According to r²SCAN, Pd2ZrIn (space group Fm-3m) has a bulk modulus of 152 GPa.